Ca3Pt4Si2 [C2/m] was studied in DFT (r2SCAN), where its average Bader volume of Ca equals 13.0 Å^3, its average Bader volume of Pt equals 28.3 Å^3 and its average Bader volume of Si equals 13.2 Å^3.
BiCrO6Ta [Cmm2] was studied in r2SCAN+U, where its average Bader volume of Bi equals 14.6 Å^3, its average Bader volume of Cr equals 8.0 Å^3, its average Bader volume of Ta equals 9.3 Å^3 and its average Bader volume of O equals 13.0 Å^3.